F₆MgPt (No. 148) was studied in r2SCAN, where its high-frequency dielectric constant ε_∞ equals 2.56, its ionic dielectric constant equals 1.95, its RI equals 1.60, its birefringence δ equals 0.020, its sub-bandgap reflectance equals 0.053 and its electronic part of the polarisability (α_el) equals 7.99 Å³ per formula unit.
Within HSE06, LaGaO3 (I4/mcm) is found to have a high-frequency dielectric constant ε_∞ of 4.40, a RI of 2.10, a birefringence δ of 0.057, a sub-bandgap reflectance of 0.126 and an electronic part of the polarisability (α_el) of 7.45 Å³ per formula unit.
In experiments on Ba2GeO4 (orthorhombic, Pnma), the refractive index is 1.87 (at 589 nm, greatest principal value). Within HSE06, barium orthogermanate (No. 14) is found to have a high-frequency dielectric constant ε_∞ of 3.32, a RI of 1.82, a birefringence δ of 0.042, a sub-bandgap reflectance of 0.085 and an electronic part of the polarisability (α_el) of 12.4 Å³ per formula unit.
CoMgO₂ (No. 11) was studied in r2SCAN+U and HSE06, where its high-frequency dielectric constant ε_∞ equals 3.83, its ionic dielectric constant equals 7.55, its RI equals 1.96, its birefringence δ equals 0.045, its sub-bandgap reflectance equals 0.105 and its electronic part of the polarisability (α_el) equals 4.40 Å³ per formula unit.